First-principles data

Within r2SCAN, YIr₂/ZnO(0001̄) is found to have a specific interface energy γ_i of -2.95 J m⁻². Within r2SCAN, NiSi/GaN(0001̄) is found to have a specific interface energy γ_i of 1.75 J m⁻².